Relaxed structures from a DFT study of interstitial H near the interface of Si3N4 on Si(111)

They can include metastable forms and reference structures, such as a clean host or a free molecule. Learned potentials proposed many of the starting structures, and made any amorphous part.

A periodic cell (H51N166Si344, charge +1), relaxed in HSE06:
561
Lattice="11.5491 13.3358 0 -11.5491 13.3358 0 -0.9832 0.6514 26.3475" pbc="T T T"
Si -4.108 19.833 0.449
Si 1.61 3.378 0.496
Si -4.116 6.499 0.456
Si -0.403 6.665 0.482
Si 1.613 16.727 0.497
Si -0.402 20.017 0.462
Si 3.617 6.908 0.572
Si 3.613 20.255 0.565
Si -5.865 10.203 0.713
Si 5.702 10.208 0.714
Si 11.228 13.646 0.726
Si -0.336 13.652 0.726
Si -6.265 16.922 0.704
Si 5.287 16.933 0.702
Si 1.781 23.516 0.651
Si 1.762 10.162 0.774
Si -8.058 13.521 0.772
Si 3.5 13.522 0.77
Si -2.241 10.235 0.934
Si -2.226 23.568 0.924
Si -2.201 3.38 0.999
Si -2.203 16.719 0.994
Si -4.064 13.519 1.144
Si 7.495 13.519 1.146
Si 1.648 5.675 1.194
Si 1.646 19.023 1.188
Si -0.264 8.973 1.289
Si -0.23 22.33 1.256
Si -4.08 8.843 1.394
Si 7.483 8.841 1.39
Si -7.866 9.097 1.451
Si 3.709 9.079 1.472
Si -9.972 12.394 1.493
Si -6.082 12.401 1.548
Si 1.576 12.418 1.499
Si 5.473 12.403 1.549
Si -6.092 19.087 1.522
Si 5.445 19.095 1.528
Si -2.226 5.658 1.601
Si -8.06 15.717 1.574
Si 3.49 15.722 1.567
Si -4.282 15.81 1.609
Si 7.266 15.81 1.609
Si -2.214 18.998 1.592
Si -0.222 2.407 1.719
Si -0.219 15.749 1.718
Si -2.119 12.422 1.8
Si 9.438 12.419 1.798
Si 1.672 5.684 3.675
Si -0.229 9.009 3.739
Si 1.671 19.026 3.669
Si -0.223 22.348 3.713
Si -4.104 8.98 3.795
Si 7.451 8.98 3.792
Si 3.63 9.053 3.834
Si 3.636 22.389 3.812
Si -2.197 5.708 3.938
Si -9.917 12.395 3.864
Si -6.065 12.41 3.889
Si 1.629 12.389 3.876
Si 5.489 12.409 3.89
Si -7.992 15.723 3.918
Si 3.56 15.723 3.913
Si -4.163 15.756 3.946
Si 7.39 15.754 3.946
Si -2.195 19.049 3.93
Si -6.036 19.082 3.887
Si 5.513 19.082 3.89
Si -0.242 2.379 4.028
Si -0.245 15.719 4.027
Si -2.127 12.392 4.081
Si 9.43 12.389 4.079
Si 1.691 7.896 4.544
Si 1.694 21.241 4.535
Si 3.572 4.617 4.638
Si -2.158 7.944 4.628
Si -4.128 11.247 4.601
Si 7.428 11.246 4.6
Si -7.976 11.271 4.612
Si 3.577 11.275 4.617
Si 3.569 17.955 4.633
Si -2.146 21.286 4.621
Si -0.23 4.625 4.658
Si -6.027 7.954 4.679
Si 5.53 7.952 4.676
Si -0.222 11.21 4.691
Si -9.876 14.59 4.748
Si -6.062 14.623 4.712
Si 1.672 14.596 4.743
Si 5.489 14.624 4.712
Si -4.128 17.963 4.714
Si -0.229 17.967 4.654
Si 7.418 17.959 4.718
Si -0.213 24.542 4.685
Si -2.217 14.642 4.75
Si 9.334 14.638 4.751
Si 1.691 7.907 6.938
Si 1.692 21.244 6.93
Si -0.256 4.606 7.023
Si -2.173 7.94 6.991
Si -6.036 7.955 7.031
Si 5.513 7.956 7.03
Si -7.96 11.274 6.956
Si -4.14 11.277 6.975
Si -0.237 11.269 7.03
Si 3.589 11.275 6.962
Si 7.412 11.277 6.974
Si -7.962 17.936 7.024
Si -0.257 17.944 7.02
Si 3.587 17.936 7.021
Si -2.171 21.277 6.985
Si -0.234 24.605 7.024
Si -4.108 4.615 7.061
Si -9.873 14.606 7.093
Si -6.039 14.623 7.061
Si -2.214 14.619 7.098
Si 1.677 14.606 7.09
Si 5.511 14.623 7.061
Si 9.338 14.618 7.098
Si -4.109 17.953 7.057
Si 1.689 10.143 7.72
Si -2.2 10.174 7.714
Si -2.196 23.51 7.712
Si 1.69 23.478 7.719
Si -4.114 6.84 7.794
Si -0.237 6.824 7.762
Si 3.605 6.809 7.803
Si -6.052 10.186 7.801
Si 5.5 10.186 7.8
Si -11.811 13.511 7.843
Si -7.94 13.469 7.801
Si -0.263 13.514 7.842
Si 3.61 13.472 7.801
Si 1.655 16.846 7.85
Si 3.603 20.145 7.802
Si -4.112 20.178 7.791
Si -0.234 20.163 7.759
Si -2.19 3.497 7.868
Si 1.655 3.509 7.853
Si -4.144 13.488 7.867
Si 7.407 13.488 7.867
Si -6.018 16.848 7.863
Si -2.189 16.835 7.865
Si 5.53 16.848 7.863
Si -2.202 10.178 10.036
Si 1.686 10.177 10.043
Si -2.201 23.514 10.035
Si 1.686 23.513 10.042
Si -4.136 6.828 10.143
Si -0.235 6.815 10.109
Si -7.922 13.462 10.134
Si 3.628 13.463 10.134
Si -4.136 20.164 10.14
Si -0.235 20.152 10.107
Si -2.204 3.474 10.245
Si 1.644 3.517 10.23
Si 3.623 6.784 10.172
Si -6.057 10.187 10.164
Si 5.494 10.187 10.164
Si -11.806 13.549 10.214
Si -0.257 13.551 10.213
Si -5.984 16.846 10.249
Si -2.205 16.811 10.243
Si 5.566 16.845 10.249
Si 1.644 16.853 10.228
Si 3.623 20.119 10.171
Si -4.152 13.482 10.26
Si 7.399 13.481 10.261
Si -0.256 9.075 10.713
Si -0.254 22.412 10.715
Si 3.558 9.023 10.836
Si -4.106 9.064 10.838
Si -7.939 15.694 10.834
Si 3.61 15.695 10.835
Si -4.104 22.4 10.836
Si 3.557 22.359 10.837
Si -2.195 5.736 10.87
Si -9.857 12.392 10.877
Si -2.177 12.367 10.881
Si 1.692 12.394 10.876
Si 9.372 12.366 10.884
Si -2.194 19.073 10.869
Si 1.682 5.753 11.011
Si 1.682 19.089 11.011
Si -0.278 2.439 11.122
Si -6.077 12.361 11.113
Si 5.472 12.362 11.113
Si -0.278 15.777 11.121
Si -6.001 19.06 11.107
Si 5.547 19.059 11.108
Si -4.104 15.683 11.162
Si 7.445 15.682 11.164
Si -0.288 9.081 13.001
Si -0.287 22.417 13.003
Si 3.469 9.047 13.149
Si -7.945 15.693 13.132
Si 3.606 15.693 13.133
Si -2.198 5.801 13.19
Si -4.159 9.082 13.156
Si -2.174 12.345 13.202
Si 9.377 12.344 13.207
Si -9.883 12.453 13.214
Si 1.667 12.454 13.212
Si -2.199 19.139 13.188
Si -4.156 22.419 13.154
Si 3.468 22.383 13.151
Si 1.771 5.806 13.4
Si 1.771 19.142 13.401
Si -6.154 12.322 13.55
Si 5.397 12.323 13.55
Si -0.299 2.569 13.559
Si -4.083 15.642 13.638
Si 7.468 15.641 13.642
Si -0.298 15.906 13.557
Si -5.956 19.074 13.553
Si 5.593 19.073 13.554
Si -2.191 8.043 13.873
Si -0.204 11.255 13.883
Si -2.19 21.38 13.875
Si -0.203 24.591 13.889
Si -6.12 8.095 13.999
Si 5.431 8.096 13.997
Si -4.104 11.251 14.012
Si 7.446 11.25 14.014
Si -9.88 14.704 14.03
Si 1.67 14.706 14.03
Si 1.521 8.065 14.069
Si -7.905 17.82 14.089
Si 3.645 17.82 14.09
Si 1.522 21.401 14.073
Si -0.256 5.034 14.202
Si -8.163 11.123 14.173
Si 3.387 11.124 14.168
Si -0.257 18.371 14.202
Si -3.916 4.653 14.337
Si -2.019 14.401 14.289
Si 9.533 14.399 14.297
Si -6.228 14.554 14.338
Si 5.322 14.555 14.34
Si -3.917 17.989 14.334
H -3.92 11.057 15.482
H 7.629 11.055 15.484
N -1.878 8.218 15.591
N -6.166 8.708 15.619
N 5.387 8.713 15.615
N 0.144 11.224 15.621
N -1.878 21.556 15.593
N 0.145 24.56 15.627
N -9.584 14.787 15.736
N 1.967 14.788 15.736
N -8.011 17.218 15.692
N 3.541 17.218 15.694
N -0.549 5.873 15.813
N 1.03 8.434 15.789
N -8.55 10.454 15.814
N 2.999 10.456 15.809
N -1.711 13.582 15.85
H -4.439 15.47 15.799
H 7.115 15.474 15.803
N -0.552 19.21 15.812
N 1.03 21.77 15.793
N 9.843 13.582 15.857
N -3.455 4.798 16.03
H -2.182 9.113 15.959
N -3.459 18.134 16.027
H -2.181 22.452 15.961
N -6.761 14.576 16.068
N 4.79 14.575 16.07
H -5.404 8.375 16.205
H 6.154 8.39 16.199
Si -0.429 7.616 16.303
Si 1.326 10.108 16.311
Si -8.2 15.58 16.308
Si 3.352 15.581 16.31
Si -0.429 20.953 16.307
Si 1.326 23.443 16.319
H -10.012 14.122 16.383
H 1.537 14.125 16.382
Si -1.834 5.01 16.635
Si -7.248 9.576 16.628
Si 4.303 9.579 16.622
Si -1.838 18.349 16.633
H -0.292 3.189 16.673
Si -0.59 12.399 16.652
H -0.293 16.531 16.668
Si -0.585 25.732 16.662
N -4.376 15.573 16.809
N 7.174 15.576 16.813
N -1.264 3.396 16.861
N -1.267 16.734 16.852
Si -2.788 13.369 17.194
Si 8.766 13.368 17.201
N -4.507 13.013 17.276
N 7.046 13.014 17.276
Si -4.436 17.269 17.258
Si 7.115 17.271 17.263
Si -7.513 17.726 17.281
Si 4.038 17.727 17.283
Si -5.601 14.489 17.376
Si 5.951 14.49 17.377
H 3.238 7.632 17.507
H -3.371 7.897 17.534
N -5.909 17.937 17.511
N 5.643 17.94 17.514
H 3.241 20.964 17.517
H -3.367 21.236 17.535
H -8.03 12.42 17.581
H 3.523 12.43 17.569
H 2.01 5.436 17.671
N -6.328 10.571 17.683
N 5.224 10.573 17.678
N -1.883 11.913 17.659
N -10.898 13.052 17.732
N 0.646 13.056 17.721
H 2.013 18.774 17.673
N -1.88 25.249 17.669
N 3.666 8.509 17.787
N 3.67 21.842 17.795
N -8.283 16.209 17.891
N 3.267 16.21 17.893
N 2.947 5.528 18.041
N -0.709 8.163 18.038
N 0.995 10.403 18.015
Si -4.936 11.506 18.042
Si 6.618 11.508 18.042
N 2.951 18.865 18.042
N -0.706 21.496 18.042
N 0.995 23.736 18.021
N -1.981 5.821 18.149
N -1.986 19.157 18.148
H -11.244 13.881 18.209
H 0.302 13.885 18.198
Si -1.898 2.718 18.289
Si -1.899 16.054 18.28
Si -2.276 7.447 18.383
N -2.155 14.379 18.429
N 9.392 14.38 18.438
Si -2.275 20.784 18.388
N -3.697 10.364 18.531
N 7.854 10.365 18.533
N -8.327 12.153 18.513
N 3.222 12.16 18.498
N -3.365 3.617 18.645
N -3.368 16.95 18.639
Si -9.993 11.933 18.71
Si 1.557 11.94 18.693
H -1.487 5.386 18.918
H -1.491 18.72 18.916
Si 0.087 9.344 19.027
N -6.412 14.767 19.017
N 5.14 14.771 19.018
Si 0.091 22.675 19.037
Si -2.308 11.223 19.129
Si -2.302 24.554 19.141
H 0.156 3.517 19.16
Si -7.095 11.152 19.18
Si 4.454 11.16 19.168
H 0.147 16.865 19.15
Si -7.104 8.382 19.303
Si 4.442 8.385 19.294
N -0.592 2.897 19.437
N -5.412 8.117 19.381
N -0.59 16.232 19.426
N -5.417 21.453 19.377
N -5.659 12.06 19.492
N 5.887 12.065 19.486
H -4.212 14.429 19.541
H 7.336 14.417 19.546
Si -7.778 15.893 19.451
Si 3.774 15.893 19.453
Si 3.088 5.577 19.748
Si -4.196 9.256 19.679
Si 3.09 18.913 19.75
Si -4.198 22.591 19.677
Si -2.854 14.011 19.935
Si 8.696 14.006 19.945
H -9.898 15.065 19.927
H 1.637 15.116 19.924
N -3.065 7.783 19.989
N -1.202 10.165 20
N -3.071 21.118 19.991
N -1.2 23.493 20.006
N 3.709 7.132 20.147
Si -3.749 4.179 20.178
Si -5.964 13.581 20.169
Si 5.594 13.586 20.169
Si -3.753 17.511 20.172
N 3.716 20.462 20.154
N -4.931 5.418 20.3
N -7.417 9.812 20.27
N 4.121 9.818 20.257
N -2.953 12.334 20.305
N 8.598 12.331 20.317
N -7.478 17.498 20.274
N 4.074 17.496 20.277
N -4.933 18.75 20.295
N 1.179 9.003 20.35
N -10.035 11.962 20.446
N 1.519 11.968 20.431
N 1.188 22.334 20.353
N 1.534 6.11 20.543
Si -4.708 7.018 20.477
N -9.098 15.32 20.498
N 2.451 15.311 20.5
N 1.538 19.441 20.538
Si -4.711 20.351 20.471
Si 2.206 7.692 20.823
H -2.448 7.88 20.797
Si 2.21 21.024 20.831
H -2.464 21.222 20.808
N -2.256 4.531 20.941
N -2.26 17.856 20.934
Si -1.171 3.162 21.006
Si -1.169 16.494 20.996
N -4.325 9.936 21.22
N 7.209 9.935 21.214
N -2.368 15.152 21.152
N 9.177 15.157 21.157
N -4.771 16.571 21.228
N 6.782 16.576 21.233
Si -6.034 17.748 21.222
Si 5.517 17.75 21.225
Si 1.377 10.49 21.345
N -7.172 12.966 21.269
N 4.378 12.969 21.266
Si 1.367 23.817 21.371
Si -8.774 12.508 21.619
Si 2.776 12.519 21.605
N -4.962 13.981 21.563
N 6.58 13.991 21.569
Si 7.746 11.547 21.71
Si -3.815 11.565 21.7
N 0.333 3.925 21.796
Si -1.342 10.129 21.767
N 0.336 17.248 21.785
Si -1.333 23.437 21.783
Si 0.671 5.58 21.911
Si 0.668 18.91 21.901
Si -7.775 9.644 22.035
Si 3.776 9.655 22.018
Si -3.929 15.296 21.966
Si 7.619 15.299 21.973
N -5.011 20.689 22.144
N -4.996 7.359 22.152
Si -9.46 15.292 22.209
Si 2.078 15.297 22.21
N -8.801 10.933 22.337
N 2.743 10.939 22.33
N 2.721 8.274 22.371
N 2.728 21.596 22.381
Si -2.107 5.04 22.53
N -0.83 6.221 22.537
Si -4.932 8.982 22.548
N 0.155 10.472 22.498
Si -2.111 18.373 22.522
N -0.835 19.543 22.521
Si -4.939 22.312 22.54
N 0.152 23.769 22.518
N -2.426 11.194 22.59
Si -6.054 13.146 22.571
Si 5.497 13.141 22.57
N -2.425 24.502 22.601
N -1.895 8.739 22.797
N -9.113 13.675 22.772
N 2.421 13.669 22.771
N -1.936 22.033 22.756
N -6.353 18.321 22.87
N 5.204 18.319 22.875
N -5.018 11.893 23.001
N 6.534 11.89 23.003
H 2.614 5.496 23.105
N -6.458 9.549 23.065
N 5.082 9.551 23.053
H 2.602 18.817 23.115
N -10.936 15.257 23.189
N 0.609 15.262 23.194
N -3.475 5.518 23.33
N 1.697 5.898 23.291
N -8.206 16.028 23.252
N 3.337 16.023 23.261
N -3.483 18.843 23.321
N 1.682 19.217 23.287
N -1.593 3.614 23.408
Si -5.077 6.112 23.392
N -1.59 16.954 23.409
Si -5.079 19.445 23.385
Si 0.102 3.519 23.491
Si 0.106 16.868 23.488
Si -1.065 7.475 23.673
N -3.729 15.242 23.665
N 7.817 15.242 23.672
Si -1.064 20.811 23.65
Si 1.995 7.55 23.768
Si -2.638 9.97 23.794
Si 1.97 20.877 23.775
Si -2.642 23.257 23.787
N -6.574 13.916 24.015
N 4.967 13.902 24.015
Si -8.242 14.414 24.031
Si 3.305 14.409 24.024
Si -7.145 17.186 24.001
Si 4.406 17.186 24.006
N -4.246 9.552 24.082
Si 0.147 9.911 24.105
Si -5.601 10.661 24.068
Si 5.947 10.653 24.062
N 0.425 21.543 24.135
N -4.262 22.87 24.076
N 0.443 8.219 24.164
Si 0.187 23.278 24.175
Si -2.417 2.669 24.59
Si -5.182 14.872 24.561
Si 6.364 14.859 24.562
Si -2.421 16.01 24.584
N -1.345 10.243 24.898
H 1.287 11.818 24.881
Si -10.95 15.047 24.898
Si 0.591 15.063 24.902
N -5.931 16.333 24.879
N 5.606 16.313 24.884
N -1.38 23.498 24.909
Si -3.188 5.7 25.012
H 3.933 7.911 24.974
H -9.531 11.196 24.961
Si -3.186 19.037 25.001
H 3.894 21.321 24.965
N -1.857 6.877 25.145
H 2.208 10.524 25.127
N -1.861 20.207 25.13
N 0.64 3.49 25.162
N -4.804 6.452 25.157
N 2.958 7.713 25.175
N 1.242 10.848 25.21
H 4.93 12.24 25.209
H -6.592 12.255 25.223
N 0.643 16.828 25.165
H -5.243 17.007 25.207
H 6.29 16.986 25.224
N -4.808 19.784 25.15
N 2.962 20.979 25.172
H -8.28 18.821 25.335
H 3.394 18.91 25.319
N 1.128 24.163 25.266
H -1.417 24.426 25.31
N -1.188 1.473 25.351
H -1.39 11.143 25.355
N 5.042 11.238 25.369
N -6.477 11.254 25.382
N -9.379 14.33 25.384
N 2.147 14.289 25.377
N -1.188 14.805 25.351
N -7.676 18.013 25.393
N 3.889 18.029 25.392
N -3 4.036 25.599
H -3.884 13.326 25.603
H 7.676 13.321 25.607
N -3.003 17.371 25.596
H -3.39 11.259 25.837
H 8.141 11.268 25.835
N -4.467 14.11 25.864
N 7.075 14.092 25.863
